Simulation summary

Task: estimate the HSE06 (relaxed in HSE06) result for O at an interstitial site in amorphous In-Zn oxide (In:Zn = 1:3 at. ratio) (remark: a learned potential made the glass; not checked against measurements; it may sooner change its charge at most sites; a lower hop is often missed).
Answer: standard deviation over sites of the lowest single-hop barrier (charge 0, the O-O bond passes to another pair of O) 0.24 eV

Q: What does harmonic transition-state theory on optB88-vdW//rev-vdW-DF2 give for the reaction SiHCl3* → SiHCl2* + Cl* on Si-terminated tetragonal WSi2(112) precovered with 6.4 Br per nm² (1.24 nm² cell) (remark: the same calculation in rev-vdW-DF2 missed its lab check on clean surfaces' barriers; the surface itself rearranges; the layer rearranges into a higher form than its reference, and a lower one may exist; the layer has a lower arrangement that the search missed; the barrier may be too high, as the path starts above the reactants' lowest state)?
A: The log10 of the backward rate constant in s⁻¹ (300 °C, per site at unit coverages) is -2.3.

Q: What does harmonic transition-state theory on optB88-vdW//rev-vdW-DF2 give for Si2H6* → SiH3SiH2* + H*, Ru(10-15), 2.4 Me-amd nm⁻² precoverage (1.69 nm² cell, Me-amd: N,N'-dimethylacetamidinate) (remark: the same calculation in rev-vdW-DF2 missed its lab check on clean surfaces' barriers; any barrier to entering the layer is left out)?
A: The log10 of the reaction probability per collision from the gas (300 °C, if the layer doesn't block it) is 0.0.

Task: estimate the optB88-vdW//rev-vdW-DF2 result for the conversion of adsorbed Si3H8 and adsorbed fluorine into adsorbed SiH3SiH2SiH2 and adsorbed HF on Si/Ti-terminated Ti5Si3(0001) (remark: the same calculation in rev-vdW-DF2 missed its lab check; the program warned about an electronic state; a much lower path may exist; only an estimate, as no saddle converged).
Answer: activation barrier from the separately adsorbed reactants 2.48 eV